Calculated properties

Within r2SCAN+U, RbTlTe (Pnma, no. 62) is found to have a computed lowest direct bandgap of 1.76 eV.
CuHg2BSe4 (I-42m) was studied in hybrid DFT (HSE06), where its computed lowest direct bandgap equals 0.81 eV.
RbInTe<sub>2</sub> (I4/mcm, no. 140) was studied in hybrid DFT (HSE06), where its computed lowest direct bandgap equals 2.17 eV and its computed E<sub>g</sub> (with SOC) equals 1.58 eV.
ordered CdTe<sub>0.25</sub>Se<sub>0.75</sub> (I-42m, no. 121) was studied in hybrid DFT (HSE06), where its computed lowest direct bandgap equals 1.47 eV.